coherently strained Co on Pd(100), coverage of 1 monolayer by r2SCAN+rVV10 (remark: the slab's magnetism may be an artefact) → work function Φ 4.29 eV, minimum first-layer–substrate Pd distance 2.56 Å, Bader charge per atom in the first layer 0.28 e, unsigned Hirshfeld spin moment per atom in the outermost layer 2.18 μB, top-layer d-band centroid relative to the Fermi energy -1.62 eV
coherently strained Ti on Nb(100), 2-monolayer film by r2SCAN+rVV10 → work function Φ 3.40 eV, minimum first-layer–substrate Nb distance 2.82 Å, Bader charge per atom in the first layer 0.49 e, unsigned Hirshfeld spin moment per atom in the outermost layer 0.37 μB, top-layer d-band centroid relative to the Fermi energy 1.08 eV
cubic Rh [Fm-3m, cubic], unsupported nanowire of diameter 0.96 nm with its axis along [110], made, 14 atoms per unit cell by PBEsol on rescaled r2SCAN geometries (remark: this method missed its lab check on elements' work functions) → work function 4.94 eV
CHC/Mo(321), simulation cell of 1.11 nm² in the surface plane by rev-vdW-DF2 → work function of the adsorbate-covered surface at 9.0 per nm² 4.04 eV, Bader net charge per adsorbed species (mean) at 9.0/nm² -1.13 e, work function of the adsorbate-covered surface at 10.8 per nm² 3.71 eV, Bader net charge per adsorbed species (mean) at 10.8/nm² -0.96 e
bare TiN(100), inhibitor layer of 1-hexyne (bound by BuCCH → C6H9* + ½ H2), 1.78 nm² cell, 0.6 molecules per nm² by r2SCAN+rVV10 (remark: its electronic state is in doubt) → work function Φ 2.96 eV
Si* on Si-terminated Mo3Si(110), simulation cell of 1.35 nm² in the surface plane by rev-vdW-DF2 → work function of the adsorbate-covered surface at 17.7 per nm² 4.65 eV, Bader net charge per adsorbed species (mean) at 17.7/nm² -0.03 e
layer of adsorbed CH3O on the Si-terminated IrSi(011) slab (axes labelled so that b < a < c), simulation cell of 1.57 nm² in the surface plane by rev-vdW-DF2 (remark: the surface itself rearranges; may be far too high, as forms that rebuild the surface were set aside) → work function of the adsorbate-covered surface at 12.7 per nm² 3.02 eV, Bader net charge per adsorbed species (mean) at 12.7/nm² -0.76 e
adsorbed NH layer on Mo–N-terminated β-phase Mo2N(001), simulation cell of 1.08 nm² in the surface plane by rev-vdW-DF2 → work function of the adsorbate-covered surface at 6.5 per nm² 3.40 eV, Bader net charge per adsorbed species (mean) at 6.5/nm² -0.93 e, work function of the adsorbate-covered surface at 16.7 per nm² 4.46 eV, Bader net charge per adsorbed species (mean) at 16.7/nm² -0.72 e
epitaxial Nb film lattice-matched in plane to the bare TiN(100) substrate, coverage of 1 monolayer by r2SCAN+rVV10 → work function Φ 4.52 eV, minimum first-layer–substrate N distance 2.08 Å, Bader charge per atom in the first layer 0.20 e, unsigned Hirshfeld spin moment per atom in the outermost layer 0.00 μB, top-layer d-band centroid relative to the Fermi energy 0.66 eV
hexagonal WC [P-6m2, hexagonal], freestanding (0001) thin film (t = 1.28 nm), 9-layer slab, W-terminated on both sides by DFT (r2SCAN) (remark: this method missed its lab check on elements' work functions) → work function 5.12 eV
bare Cu(111) following iodine adsorption, 4.6 × 10¹⁴ cm⁻² I added, lateral cell area of 0.66 nm² by r2SCAN+rVV10 (remark: this method missed its lab check on level shifts) → work function Φ 4.70 eV, work function change relative to the unmodified surface -0.25 eV
overlayer of CH on the N-terminated (10-11) surface of ε-TaN, simulation cell of 1.12 nm² in the surface plane by rev-vdW-DF2 → work function of the adsorbate-covered surface at 5.4 per nm² 4.49 eV, Bader net charge per adsorbed species (mean) at 5.4/nm² -0.85 e, work function of the adsorbate-covered surface at 7.1 per nm² 4.39 eV, Bader net charge per adsorbed species (mean) at 7.1/nm² -0.63 e, work function of the adsorbate-covered surface at 8.9 per nm² 4.15 eV, Bader net charge per adsorbed species (mean) at 8.9/nm² -0.47 e
pseudomorphic Re on bare WC(0001), ending in W, 2 monolayers by r2SCAN+rVV10 → work function Φ 4.84 eV, minimum first-layer–substrate W distance 2.86 Å, Bader charge per atom in the first layer -0.11 e, unsigned Hirshfeld spin moment per atom in the outermost layer 0.00 μB, top-layer d-band centroid relative to the Fermi energy -0.37 eV
adsorbed layer of P atoms on Ir(111), simulation cell of 1.03 nm² in the surface plane by rev-vdW-DF2 → work function of the adsorbate-covered surface at 13.6 per nm² 5.03 eV, Bader net charge per adsorbed species (mean) at 13.6/nm² 0.14 e, work function of the adsorbate-covered surface at 15.5 per nm² 4.83 eV, Bader net charge per adsorbed species (mean) at 15.5/nm² 0.10 e, work function of the adsorbate-covered surface at 17.4 per nm² 4.46 eV, Bader net charge per adsorbed species (mean) at 17.4/nm² 0.08 e
adsorbate layer of N(CH3)2 on TaSi2(10-12) with Si termination, simulation cell of 1.53 nm² in the surface plane by rev-vdW-DF2 (remark: the surface itself rearranges; a forced packing, past saturation) → work function of the adsorbate-covered surface at 6.5 per nm² 3.29 eV, Bader net charge per adsorbed species (mean) at 6.5/nm² -0.76 e
adsorbate layer of NH3 on CoSi2(111) with Si termination, simulation cell of 1.12 nm² in the surface plane by rev-vdW-DF2 (remark: at best metastable in rev-vdW-DF2) → work function of the adsorbate-covered surface at 5.4 per nm² 2.08 eV, Bader net charge per adsorbed species (mean) at 5.4/nm² -0.10 e
PF3 adsorbed on Ni-terminated δ-Ni2Si(100) (axes b < a < c), simulation cell of 1.05 nm² in the surface plane by rev-vdW-DF2 → work function of the adsorbate-covered surface at 1.0 per nm² 5.18 eV, Bader net charge per adsorbed species (mean) at 1.0/nm² -0.02 e, work function of the adsorbate-covered surface at 1.9 per nm² 5.33 eV, Bader net charge per adsorbed species (mean) at 1.9/nm² -0.01 e, work function of the adsorbate-covered surface at 2.9 per nm² 5.45 eV, Bader net charge per adsorbed species (mean) at 2.9/nm² -0.01 e
SiH3/Ru(0001), simulation cell of 1.02 nm² in the surface plane by rev-vdW-DF2 (remark: at best metastable in rev-vdW-DF2) → work function of the adsorbate-covered surface at 4.9 per nm² 4.30 eV, Bader net charge per adsorbed species (mean) at 4.9/nm² 0.19 e
cubic PtAl [P213, cubic], freestanding (111) thin film (t = 1.69 nm), 24-atomic-layer slab, asymmetrically terminated, top ending in Pt and truncated 0.87 Å above the next Al layer by RPBE on rescaled r2SCAN geometries (remark: this method missed its lab check on elements' work functions) → work function Φ averaged over both faces 4.56 eV
initially bare Ni(100), after adsorbing 12.5 N per nm², 0.96 nm² cell by rev-vdW-DF2//r2SCAN+rVV10 (remark: a lower structure may exist; a rebuilt layer, which a real surface needn't reach; its electronic state is in doubt; r2SCAN+rVV10 missed its lab check on level shifts; the slab may be too thin) → work function Φ 5.05 eV, work function change relative to the unmodified surface -0.14 eV
one Ga atom on free-standing nanoporous graphene with a H-terminated one-ring pore (6 C atoms removed, 6 rim atoms each bonded to one H), adsorption site, 72-atom periodic sheet by r2SCAN+rVV10 → electron work function at the surface on the atom's side 3.87 eV
coherently strained W on Ag(111), 3-monolayer film by r2SCAN+rVV10 → work function Φ 4.79 eV, minimum first-layer–substrate Ag distance 2.90 Å, Bader charge per atom in the first layer 0.12 e, unsigned Hirshfeld spin moment per atom in the outermost layer 0.00 μB, top-layer d-band centroid relative to the Fermi energy 0.09 eV
bare Pt(111) following hydrogen adsorption, 30.0 × 10¹⁴ cm⁻² H added, lateral cell area of 0.80 nm² by rev-vdW-DF2//r2SCAN+rVV10 (remark: a rebuilt layer, which a real surface needn't reach; r2SCAN+rVV10 missed its lab check on level shifts; r2SCAN+rVV10's magnetism here may be an artefact) → work function Φ 5.11 eV, work function change relative to the unmodified surface -0.82 eV
one Pd atom on free-standing pristine monolayer 1T-TiS2, where it lands, in a periodic sheet of 48 atoms by r2SCAN+rVV10 → electron work function at the surface on the atom's side 5.65 eV
adsorbate layer of NH2 on NbSi2(10-12) with Si termination, simulation cell of 1.53 nm² in the surface plane by rev-vdW-DF2 → work function of the adsorbate-covered surface at 0.7 per nm² 4.56 eV, Bader net charge per adsorbed species (mean) at 0.7/nm² -0.70 e, work function of the adsorbate-covered surface at 2.0 per nm² 3.79 eV, Bader net charge per adsorbed species (mean) at 2.0/nm² -0.72 e, work function of the adsorbate-covered surface at 3.9 per nm² 3.03 eV, Bader net charge per adsorbed species (mean) at 3.9/nm² -0.74 e
I/NiAl(110) with 1.1 I atoms nm⁻² adsorbed on the originally clean surface, lateral cell area of 0.92 nm² by RPBE//r2SCAN+rVV10 (remark: r2SCAN+rVV10 missed its lab check on level shifts) → work function Φ 4.38 eV, work function change relative to the unmodified surface -0.24 eV
Fe on free-standing graphene with a 21.8° tilt GB (5-7 defects), adsorption site, 96-atom periodic sheet by r2SCAN+rVV10 → electron work function at the surface on the atom's side 3.85 eV
adsorption layer of CH on the (210) facet of HfSi (silicon termination, cell edges b < c < a), simulation cell of 1.07 nm² in the surface plane by rev-vdW-DF2 → work function of the adsorbate-covered surface at 0.9 per nm² 4.41 eV, Bader net charge per adsorbed species (mean) at 0.9/nm² -1.54 e, work function of the adsorbate-covered surface at 3.7 per nm² 4.36 eV, Bader net charge per adsorbed species (mean) at 3.7/nm² -1.54 e, work function of the adsorbate-covered surface at 5.6 per nm² 4.23 eV, Bader net charge per adsorbed species (mean) at 5.6/nm² -1.55 e
cubic Al3Sc [Pm-3m, cubic], freestanding (111) thin film (t = 1.89 nm), 8 atomic layers thick, top surface covered by an ordered hydrogen overlayer at 3.5 atoms nm⁻² by RPBE on rescaled r2SCAN geometries (remark: this method missed its lab check on elements' work functions) → work function Φ averaged over both faces 4.11 eV
adsorbed layer of P atoms on Co(0001), simulation cell of 0.85 nm² in the surface plane by rev-vdW-DF2 → work function of the adsorbate-covered surface at 14.1 per nm² 5.28 eV, Bader net charge per adsorbed species (mean) at 14.1/nm² -0.07 e, work function of the adsorbate-covered surface at 16.5 per nm² 4.94 eV, Bader net charge per adsorbed species (mean) at 16.5/nm² -0.08 e, work function of the adsorbate-covered surface at 18.8 per nm² 4.63 eV, Bader net charge per adsorbed species (mean) at 18.8/nm² -0.06 e
bare Au(100) following bromine adsorption, 17.8 × 10¹⁴ cm⁻² Br added, lateral cell area of 1.34 nm² by rev-vdW-DF2//r2SCAN+rVV10 (remark: a rebuilt layer, which a real surface needn't reach; r2SCAN+rVV10 missed its lab check on level shifts) → work function Φ 6.25 eV, work function change relative to the unmodified surface 0.95 eV
coherently strained Rh on V(110), coverage of 1 monolayer by r2SCAN+rVV10 (remark: the slab's magnetism may be an artefact) → work function Φ 4.62 eV, shortest distance between the first layer and substrate V atoms 2.52 Å, Bader charge per atom in the first layer -0.49 e, unsigned Hirshfeld spin moment per atom in the outermost layer 0.00 μB, top-layer d-band centroid relative to the Fermi energy -1.96 eV